Simulation summary

Calculations on the (010) surface of Sc2AlN3 (C2/c) (9.3 Å film) with vdW-DF-cx yield an electron affinity of 3.18 eV. Calculations on the (001) surface of Ba2MnO3 (C2/c) (19.0 Å film) with HSE03 (remark: not the ground state) yield an electron affinity of 1.32 eV.